Simulation summary

Ta2Mo5 [R-3m, #166], V_Mo[0] (next to 10 Mo and 4 Ta), 28-atom cell; r²SCAN (remark: doubtful: the result may have an error that comes from the set-up or the analysis); mean outward shift of the defect site's first shell of neighbours -0.024 Å
Ag2TeS [Pc], neutral Ag vacancy (next to 3 Ag, 2 S and 1 Te), 32-atom cell; GGA-PBEsol; mean outward shift of the defect site's first shell of neighbours -0.161 Å; largest shift of a host atom 0.717 Å